Simulation summary

Calculations on O on C's site with added H near the interface of nitrided SiO2 on the polar faces of 4H-SiC (6.8 Å into the 4H-SiC from interface 1, the Si face, (0001), of 4H-SiC against nitrided SiO2) with DFT-HSE06 (remark: one site in one model; the passivant doesn't stay bonded at the defect; not checked against measurements) yield a binding energy of H (positive for bound) referenced to the H interstitial 4.9 Å deep in 4H-SiC, E<sub>F</sub> at the valence-band maximum of 4H-SiC of -0.74 eV, a ΔE<sub>b</sub> (positive if bound) with respect to H_i 4.9 Å deep in the 4H-SiC, E<sub>F</sub> at midgap(4H-SiC) of 1.71 eV and an energy gained by moving H from an interstitial site 4.9 Å into 4H-SiC to the bound site, E<sub>F</sub> at the conduction-band edge of 4H-SiC of 0.46 eV.